Calculated properties

Crystal; Symmetry; Theory; Volume [Å³ per atom]
Hf2W; C2/m; PET-OMat-S (machine-learned potential); 20.0